Simulation summary

Q: What does PBE0 give for SiGe (space group Ama2) (+3% shear strain between [001] and [010])?
A: The calculated electronic band gap is 1.57 eV.
Experiment gives Si0.5Ge0.5 (alloy, amorphous) an optical gap of 1.43 eV (film, hydrogenated a-Si,Ge:H, about 50 at.% Ge, magnetron sputtered, Tauc plot).

Task: estimate the HSE06@PBE result for ordered Ga0.75Al0.25As (space group Cm) (uniaxial strain ∥ [001]: +3%).
Answer: calculated electronic band gap 1.29 eV
As measured, Ga0.75Al0.25As (alloy, F-43m) has a band gap of 1.81 eV (film, 300 K, direct, reflectivity).